Simulation summary

Within rev-vdW-DF2, Ru(dmbd)(CO)3 adsorbed on Ru(0001) precovered with 1.3 dmbd per nm² (1.59 nm² cell, dmbd: 2,3-dimethylbutadiene) (remark: a ligand is bound by another atom than usual) is found to have a longest C-O bond length in the adsorbate of 1.25 Å.
Within rev-vdW-DF2, Co(CH₂CCH₂)(CO)₃ adsorbed on the Co(0001) surface is found to have a longest C-O bond length in the adsorbate of 1.24 Å.
Ti(CH3CH(CH3)O)(CH3C(CH3)O) adsorbed on Al-terminated γ-TiAl(110) was studied in rev-vdW-DF2, where its longest C-O bond length in the adsorbate equals 1.47 Å and its longest Ti-C bond length in the adsorbate equals 2.56 Å.
Within rev-vdW-DF2, Ru(acac)(CO)2 adsorbed on Al-terminated RuAl(100) (acac: acetylacetonate) is found to have a longest C-O bond length in the adsorbate of 1.35 Å.
Within rev-vdW-DF2, surface-bound Zn(C₂H₅)(acac) on Ir(111) (acac: acetylacetonate) is found to have a longest C-O bond length in the adsorbate of 1.41 Å.
Within rev-vdW-DF2, Ti(CH3CH(CH3)OH)(CH3CH(CH3)O)2(NH) adsorbed on N/Ti-terminated TiN(100) is found to have a longest C-O bond length in the adsorbate of 1.47 Å and a Ti-N bond length of the adsorbed species of 1.81 Å.
Co(CO)3(NO) adsorbed on Co/Si-terminated CoSi(100) was studied in rev-vdW-DF2 (remark: a pose with a barely broken bond is lower; some starts fell apart, so it may be short-lived), where its longest C-O bond length in the adsorbate equals 1.17 Å, its Co-N bond length of the adsorbed species equals 1.83 Å and its N-O bond length of the adsorbed species equals 1.35 Å.
Within rev-vdW-DF2, MoO2(acac)2 adsorbed on Mo(111) (acac: acetylacetonate) (remark: some starts fell apart, so it may be short-lived) is found to have a longest C-O bond length in the adsorbate of 1.41 Å and a longest Mo-O bond length in the adsorbate of 2.27 Å.